Calculated properties

- B2AsP (space group P-4m2, no. 115): r²SCAN calculated least direct gap 1.49 eV
- RbSmS2 (space group R-3m): r2SCAN+rVV10 (remark: 4f levels left out) calculated least direct gap 3.06 eV